Calculated properties

Within PBEsol on HSE06 geometries, a pair made of Be at the Si position and Al at the Si position in 4H-SiC (4H polytype, charge -1, spin 1, on the hexagonal site of Si and the hexagonal site of Si, about C1 symmetry, nucleus: Si with 4 C at 1.84 to 1.90 Å, 1.87 Å from the atom with the most spin) (remark: the ground state is unsure) is found to have a net spin on the atom (in its Voronoi cell) of 0.010 electrons.
Pt_1 on Ir(100) was studied in GGA-PBEsol (remark: the same calculation in r2SCAN+rVV10 missed its lab check on metal adatoms), where its adsorption energy from the free atom (negative if bound) equals -6.412 eV.